crystal	system	method	remark	minimum principal static relative permittivity	intermediate principal value of the static permittivity tensor	largest principal static dielectric constant
rutile cell of 16 TiO2 formula units in which 1 La and 1 P occupy Ti sites	energetically most favorable arrangement found, no external stress, P1 space group, axes of the rutile parent cell with a ≤ b, single-domain fixed-cell response at 0 K	DFT-LDA	the same calculation in r2SCAN+rVV10 missed its lab check; the rutile cell is partly reconstructed; the rutile cell can't hold a distortion that may lower it; the cell is polar, so this may be a frozen ferroelectric's response; undoped rutile TiO2 comes out much too soft	47.8	79.6	115
superlattice of alternating (110) layers of perovskite SrTiO3 and CaTiO3	3 and 1 cation planes in turn, stress-free, space group Pnc2, pseudocubic axes a ≤ b, single domain at 0 K and fixed strain	DFT-LDA	the same calculation in r2SCAN+rVV10 missed its lab check; the cell is polar, so this may be a frozen ferroelectric's response; omits the quantum motion that keeps real SrTiO3 non-polar	105	227	272